Calculated properties

When Sc on Hf's site next to interstitial Cu in monoclinic HfO2 in P21/c (charge -1, spin 1/2, about C1 symmetry, nucleus: O with 4 Hf at 2.12 to 2.30 Å, 2.9 Å from the atom with the most spin) is calculated with HSE06 (remark: this charge is never the stable one), the smallest-magnitude principal value of the ¹⁷O hyperfine tensor is -7.32 MHz, the principal component of A(¹⁷O) with the second-largest magnitude is -7.50 MHz, the principal component of A(¹⁷O) with the largest absolute value is -29.9 MHz and the core-polarization contribution to the ¹⁷O isotropic hyperfine coupling constant is 5.54 MHz. We ran HSE06 on the Si-Sc pair (Si_Hf–Sc_Hf) in ordered Hf0.5Zr0.5O2 in Pc (polar orthorhombic phase, Hf and Zr in alternate (001) planes, charge 0, spin 1/2, about C1 symmetry, nucleus: O with 1 Sc at 2.04 Å, 1 Zr at 2.10 Å and 1 Hf at 2.17 Å, 2.93 Å from the atom with the most spin) (remark: a lower, rearranged state exists) and found that its smallest-magnitude principal value of the ¹⁷O hyperfine tensor is -0.96 MHz, its principal component of A(¹⁷O) with the second-largest magnitude is -1.04 MHz, its principal component of A(¹⁷O) with the largest absolute value is -12.0 MHz and its core-polarization contribution to the ¹⁷O isotropic hyperfine coupling constant is 2.90 MHz. When the Hf-Ge pair (Hf_Zr–Ge_Zr) in m-ZrO2 (charge +1, spin 1/2, about C1 symmetry, nucleus: O with 1 Ge at 1.92 Å, 1 Hf at 2.26 Å and 2 Zr at 2.28 to 2.79 Å, 2.46 Å from the atom with the most spin) is calculated with HSE06, the smallest-magnitude principal value of the ¹⁷O hyperfine tensor is 0.08 MHz, the principal component of A(¹⁷O) with the second-largest magnitude is -0.21 MHz, the principal component of A(¹⁷O) with the largest absolute value is -51.4 MHz and the core-polarization contribution to the ¹⁷O isotropic hyperfine coupling constant is 14.6 MHz. When the H-Al pair (H_i–Al_Ti) in anatase (TiO2) (charge +1, spin 1/2, about Cs symmetry, nucleus: O with 1 Al at 1.92 Å and 2 Ti at 1.92 to 1.97 Å, 2.63 Å from the atom with the most spin, mean of 2 alike) is calculated with HSE06 (remark: a lower, rearranged state exists), the smallest-magnitude principal value of the ¹⁷O hyperfine tensor is -3.82 MHz, the principal component of A(¹⁷O) with the second-largest magnitude is -3.96 MHz, the principal component of A(¹⁷O) with the largest absolute value is -23.0 MHz and the core-polarization contribution to the ¹⁷O isotropic hyperfine coupling constant is 5.18 MHz.